hybrid DFT (HSE06) predicts that AgLa2LiTe4 (P-4) has a calculated smallest direct gap of 1.77 eV.
DFT (r2SCAN) gives the (301) facet of Cd4NiTi4 (I4/mmm) a surface energy γ of 1.11 J m⁻².
DFT (r2SCAN) gives Cs3CuTi2O6 (P1) a formation energy from the elements of -2.40 eV atom⁻¹.
DFT (r2SCAN) predicts that Zr3Ta6PbSnC7 (P3m1) has a volume of 14.1 Å³ per atom.